the aqueous cleavage of the Si-Ge bond of SiH2(GeH3)-GeH3 (a cluster model of SiGe) by HF, 4 further explicit waters, etchant at 1 mol/L, associative path | ωB97M-V/C-PCM//B3LYP-D4 (remark: this method missed its lab check; in ωB97M-V/SMD it lies below a neighboring minimum, so is no barrier from that side) | Gibbs energy at 25 °C of the second transition state, where the silicon–germanium bond breaks, referenced to infinitely separated reactants 109.5 kJ/mol | Gibbs free energy change at 25 °C from the isolated reactants to the third transition state (transfer of hydrogen) 93.8 kJ/mol
fluorinated (-111) surface of monoclinic HfO2 with 18.3 F atoms per nm², ligand transfer F* + HBr → Br* + HF, which hands Br to a top Hf atom (originally bonded to 5 F and 3 O), surface area of 1.31 nm² per cell | rev-vdW-DF2//r2SCAN+rVV10 (remark: not checked against measurements; a surface atom is also pulled from its site; other bonds change too; the starting site has a lower form; the surface is metastable, as it has a lower form) | energy of the adsorbed products relative to the separated reactants, before desorption -0.11 eV
wurtzite GaN (space group P63mc), beryllium substituting for gallium next to manganese substituting for gallium, charge +1, spin 1, about Cs symmetry, nucleus: Ga with 4 N at 1.93 to 2.01 Å, 3.2 Å from the atom with the most spin, mean of 2 alike | r2SCAN on HSE06 geometries (remark: the isotropic part lacks core polarization; in a test radical the isotropic part was over 25% off the all-electron value) | A_iso(⁶⁹Ga) 23.3 MHz | b(⁶⁹Ga) (axial hf term, A∥ = a + 2b) 2.20 MHz
amorphous In-Zn mixed oxide with a molar In-to-Zn ratio of 5:1, Zn atom (bonded to 4 O; 3.17 Å from the defect) at an O vacancy (charge +2; the missing O was bonded to 4 In; nearest metals In at 2.0 Å, In at 2.5 Å, In at 2.9 Å, In at 3.0 Å and Zn at 3.2 Å) | LAK on r2SCAN geometries (remark: such values missed their lab check; a learned potential made the glass; includes a lasting rearrangement of the glass) | C_Q(⁶⁷Zn) 19.6 MHz
amorphous InGaZnO4 with a surface OH density of 6.9 nm⁻², band of the O-H stretch of hydrogen-bonded OH bonded to Ga (one mode per cell) at the reacting site after the step O-H* + O-AlMe2* → (O)2AlMe* + CH4 (earlier: AlMe3 monomer binds at O-H and loses Me as CH4), in-plane cell area of 1.2 nm² | r2SCAN+rVV10 (remark: such values missed their lab check in r2SCAN+rVV10; one small patch, and a learned potential made the glass; noisy force constants; the product may have lower forms) | harmonic vibrational frequency 3669 cm-1 | ω_harm (D in place of H) 2672 cm-1
SiMe4 adsorbed on bare bixbyite In2O3(111), not dissociated, surface concentration 0.56E14 cm-2 | r2SCAN+rVV10 (remark: not checked against measurements) | adsorbate binding energy E_b (more negative = stronger binding) -0.73 eV
α-Al2O3 (space group R-3c), silver interstitial, spin-polarized, total moment 1 μB at charge state +2 and 0 μB at charge state +1 | HSE (remark: the same atoms are lower as another defect) | configuration coordinate displacement ΔQ for the +2/+1 transition 1.36 amu^½ Å | largest atom displacement on changing charge state, +2/+1 0.11 Å
amorphous In-Ga-Zn-O (In:Ga:Zn = 1:2:1), Ga atom (bonded to 5 O at 1.84 to 2.04 Å), sample 5, generated by quenching, no defect introduced | LAK on r2SCAN geometries (remark: such values missed their lab check; a learned potential made the glass) | nuclear quadrupole coupling constant C_Q of ⁷¹Ga -15.9 MHz
α-quartz SiO2(10-10) with 7.6 vicinal silanols per nm², ordered monolayer of the aminosilane C16H37NSi (O-H* + R-SiMe2(NMe2) → O-SiMe2R* + HNMe2, R = dodecyl), 2.55 molecules per nm², 2 per cell | optB88-vdW on rev-vdW-DF2 geometries (remark: not checked against measurements) | reaction energy per molecule relative to the uncoated surface and gas-phase molecules (negative = favorable) -1.94 eV
Sb2Te3, primary Te recoil, tetradymite structure, recoil atom with 6 Sb bonds, 140-atom supercell at 0 K, r2SCAN+rVV10 equilibrium lattice, kicked along [0.09 0.91 -1 -0.23], 41° off the nearest bond, line of flight 0.9 Å from the Te atom 4.3 Å ahead, one trajectory, recoil energy 17.2 eV | r2SCAN molecular dynamics | PKA kinetic energy at t = 80.01 fs 2.45 eV | PKA kinetic energy at t = 119.78 fs 0.25 eV | PKA kinetic energy at t = 180.48 fs 0.53 eV | PKA kinetic energy at t = 262.98 fs 1.25 eV | PKA kinetic energy at t = 397.98 fs 0.19 eV | PKA kinetic energy at t = 592.98 fs 0.18 eV
AlN(10-10), with one F on each top Al and one H on each top N, etch step *Al + *NH2 + HCl(g) → *Al-Cl + NH3(g) (HCl turning NH2 into NH3; once the site has reacted with 1 HCl), 0.93 nm² cell | HSE06-D3(BJ)//r2SCAN+rVV10 (remark: includes the relief of any strain from the step before) | theoretical thin-slab E_gap incl. surface states after reaction and desorption of any volatile product 5.86 eV | top of the slab's occupied states relative to vacuum at the end of the step, with any evolved gas removed -9.09 eV | E_LUMO of the reacted slab (E_vac = 0, any gas product removed) -3.24 eV
the gas-phase insertion SiF4 + SiF2 → SiF3SiF3 | transition-state theory with Eckart tunneling on CCSD(T)//ωB97X-D3(BJ) (remark: the same calculation in ωB97M-V missed its lab check on rates; may be far slower at low pressure) | log10 k at 100 °C (high-pressure limit, k in cm³ molecule⁻¹ s⁻¹) -27.3 | log10 k at 200 °C (high-pressure limit, k in cm³ molecule⁻¹ s⁻¹) -24.4 | log10 k at 300 °C (high-pressure limit, k in cm³ molecule⁻¹ s⁻¹) -22.5 | log10 k at 400 °C (high-pressure limit, k in cm³ molecule⁻¹ s⁻¹) -21.1
reaction Si3H8* → SiH3SiHSiH3* + H* on Si-terminated PtSi(011) (axes b < a < c) precovered with 5.1 F per nm², in-plane cell area 1.58 nm² | RPBE//rev-vdW-DF2 (remark: any barrier to entering the layer is left out) | E_TS − E(gas-phase reactant) 1.17 eV
unpassivated Nb(110) surface, reaction N2H4 → NH2* + NH2* (dissociative adsorption), A = 1.23 nm² per surface cell | r2SCAN+rVV10 | R(N-N) in the transition-state geometry, bond broken 1.69 Å | lower bound on the size of the imaginary frequency along the reaction coordinate at the TS 598 cm-1
BN (space group F-43m), O on N's site next to a vacancy of B, charge 0, spin 1, about C3v symmetry | HSE (remark: such values missed their lab check; not corrected for spin contamination) | D_SS 3875 MHz | magnitude of the transverse zero-field splitting from dipolar spin-spin coupling alone 0.00 MHz
shorted FeCAP made of (111)-oriented Pca21 Hf0.5Zr0.5O2 and Ru(0001) electrodes, 6 cation planes thick, ordered alloy, hcp Ru strained to fit the film, abrupt single-domain model, polarization counted from cubic fluorite, with Ge in place of all the outermost cations at its top interface, polarized away from the top interface, at the interface that the polarization points away from | r2SCAN+rVV10 (remark: not checked against measurements; the film reconstructed here) | areal density of contacts between oxygen in the film and ruthenium in the electrode 15.5 per nm² | length of the shortest contact between oxygen in the film and ruthenium in the electrode 2.00 Å | average O(film)–Ru(electrode) bond length 2.10 Å | areal density of contacts between germanium in the film and ruthenium in the electrode 17.7 per nm² | length of the shortest contact between germanium in the film and ruthenium in the electrode 2.48 Å | average Ge(film)–Ru(electrode) bond length 2.83 Å
monoclinic ZrO2 (space group P21/c), niobium substituting for zirconium next to an oxygen monovacancy, O site (3 × Zr, 2.05–2.16 Å), q = +1 | r²SCAN (remark: such values missed their lab check, which had only other elements) | initial-state Zr 3d core-level binding energy shift relative to the pristine crystal for an atom 2.5 Å from the defect center 0.08 eV | initial-state Zr 3d core-level binding energy shift relative to the pristine crystal for an atom 2.6 Å from the defect center 0.24 eV | initial-state Zr 3d core-level binding energy shift relative to the pristine crystal for an atom 4.0 Å from the defect center 0.25 eV | initial-state Zr 3d core-level binding energy shift relative to the pristine crystal for an atom 4.1 Å from the defect center 0.29 eV
WO3 (amorphous), reaction W-O + NH3 → W-NH2 + H-O of one molecule with one W-O bond, a single 1.83 Å bond, picked for its low product energy, between the attacked W (bound to 6 O) and the leaving O (bound to 2 W, bond angle 112°) | PBE0-D3(BJ) on r2SCAN+rVV10 geometries (remark: barely checked against measurements; a learned potential made the glass; other bonds change too; its cells are open ones, with large voids; probably about 0.2 eV too low, to judge by coupled cluster on molecules; the search is unsure in glasses with a metal; the attacked bond doesn't fully break) | TS energy (relative to the isolated molecule and bare glass) 0.26 eV | E_a (from the molecule's lowest state next to the bond) 1.28 eV
step MoF5* + Al* → MoF4* + AlF* on Mo(110) with a preadsorbed Al coverage of 14.3 nm⁻², in-plane cell area 1.12 nm² | harmonic transition-state theory on r2SCAN+rVV10//rev-vdW-DF2 (remark: the same calculation in rev-vdW-DF2 missed its lab check on clean surfaces' barriers; an adsorbed state may be short-lived; it may split as it lands; may be too fast, as any rise to the separated fragments isn't counted) | base-10 logarithm of the per-site forward rate constant in s⁻¹ at 200 °C and unit coverages 5.4 | base-10 logarithm of the per-site forward rate constant in s⁻¹ at 300 °C and unit coverages 6.8 | base-10 logarithm of the per-site forward rate constant in s⁻¹ at 400 °C and unit coverages 7.7
gas-phase ligand exchange Cu(acac)2 + Si2H6 → CuH(acac) + CH3C(O)CHC(CH3)OSiH2SiH3, acac: acetylacetonate | ωB97X-D3(BJ) | first reactant's reacting Cu–O bond length 1.92 Å | Mayer bond index for the Cu-O bond that reacts in the first reactant 1.16 | Hirshfeld charge q_Cu in reactant 1 0.65 e | d(Si–H) of the reacting bond in the second reactant 1.49 Å | Mayer bond order of the reacting Si-H bond in the second reactant 0.95 | Hirshfeld charge q(Si) at the reaction centre of the second reactant 0.2 e
3C-SiC (space group F-43m), Au on Si's site, 3C polytype, charge 0, spin 3/2, about Td symmetry, nucleus: Si with 4 C at 1.88 to 1.89 Å, 5.34 Å from the atom with the most spin, mean of 12 alike | PBEsol on HSE06 geometries | net unpaired spin inside the atomic Voronoi polyhedron 0.001 electrons
an adlayer of CHC on Al/Cu-terminated θ-CuAl2(101), 1.41 nm² cell | optB88-vdW//rev-vdW-DF2 (remark: not checked against measurements) | E_form per adsorbate (mean, 0.7 nm⁻², reference states CH4(g), H2(g)) 3.37 eV | E_form per adsorbate (mean, 2.8 nm⁻², reference states CH4(g), H2(g)) 3.18 eV | E_form per adsorbate (mean, 4.3 nm⁻², reference states CH4(g), H2(g)) 3.17 eV
individual Mo adatom on Pt(111) in the presence of 0.25 ML of coadsorbed S | RPBE (remark: the same calculation in r2SCAN+rVV10 missed its lab check on metal adatoms; the adatom is metastable, as it's lower once it enters or rearranges the surface; the added element's arrangement is assumed) | adatom adsorption energy, E_ads = E(slab+atom) − E(slab) − E(atom) -4.000 eV
β-Ga2O3 (space group C2/m), Ca on Ga's site next to Fe on Ga's site, charge -1, spin 5/2, on the Ga site with 6 O at a mean 2.00 Å and the Ga site with 6 O at a mean 2.00 Å, about C1 symmetry, nucleus: Fe with 6 O at 1.88 to 2.13 Å, part of the defect and with the most spin | PBEsol on HSE06 geometries | net unpaired spin inside the atomic Voronoi polyhedron 4.024 electrons
TiSi (space group Pnma), P_i diffusion, highest-lying saddle configuration for diffusion in 3D, phosphorus neighboured by 3 Si and 3 Ti, host titanium dislodged from lattice sites | r²SCAN | lower P vibrational frequency ħω normal to the jump path in a rigid host lattice 47 meV | upper local-mode energy ħω_⊥ of phosphorus transverse to the path (frozen host) 68 meV
CHCHCC(O)CH2CH2CC/Ir(100) adsorption system | optB88-vdW//rev-vdW-DF2 (remark: the same calculation in rev-vdW-DF2 missed its lab check) | E_f [CH4(g)/H2O(g)/H2(g) reference] 6.60 eV
amorphous Ga-Zn mixed oxide with a molar Ga-to-Zn ratio of 1:2, Zn atom (neighbours O at 1.94, 2.00, 2.05, 2.19 and 2.25 Å; nearest metal Ga at 2.75 Å; 4.49 Å from the defect) at an O vacancy (charge +1; the missing O was bonded to 2 Ga and 1 Zn; nearest metals Zn at 1.4 Å, Ga at 2.1 Å, Ga at 2.5 Å, Ga at 2.7 Å and Ga at 3.3 Å) | r²SCAN (remark: a learned potential made the glass; this form is never the stable one in HSE06) | integrated s spin density within the atom's PAW sphere 0.003 electrons | p-projected spin density integrated over the atomic PAW sphere 0.002 electrons | on-site d spin population (PAW sphere) 0.001 electrons
Ge(100)-(2×1), with one Br on each dimer atom, etch step (*Ge)2(*GeBr)GeBr + HF(g) → (*Ge)2(*GeBr)GeF + HBr(g) (HF replacing Br), 1.28 nm² cell | HSE06-D3(BJ)//r2SCAN+rVV10 with a CCSD(T) cluster correction (remark: not checked against measurements) | adsorption energy ΔE_ads of the unreacted species (more negative = more strongly bound) -0.14 eV | ΔE (separated reactants → separated products) 0.65 eV | reaction energy ΔE_r (free reactants to adsorbed products, desorption excluded) 0.41 eV | energy required to desorb the volatile reaction product 0.24 eV
Co substitution for Si at the (114)[1-10] symmetric tilt GB in C11b-type MoSi2, A = 0.81 nm² per solute | GGA-PBEsol (remark: not checked against measurements; the fracture surfaces are metastable) | effect of solute on work of separation, per solute atom, Rice-Wang (positive = cohesion-enhancing, negative = embrittling), without solute rearrangement to other surface sites 2.04 eV
vacancy-compensated Tb-doped Pca2₁ Hf0.5Zr0.5O2, Tb on 18.8% of cation sites and vacancies on 4.69% of O sites, σ = 0, single SQS configuration, Hf13Zr13Tb6O61 | r²SCAN (remark: not checked against measurements; the polar phase is strongly distorted; a more distorted form of the stress-free polar phase is lower) | bulk modulus K (VRH) 195 GPa | Hill-averaged shear modulus 81 GPa
GaAl3P4 (space group P-43m), B on P's site, an ordered alloy | HSE | PL FWHM (300 K, electron capture, initial charge -1) 0.36 eV
rutile TiO2 with 2 Sc for Ti and 1 O vacancy in 24 formula units, lowest arrangement found, stress-free, space group P1 | r2SCAN+rVV10 (remark: not checked against measurements) | relative contribution of O orbitals to the VB edge 0.98 | Ti character of the CBM 0.94 | O character of the CBM 0.05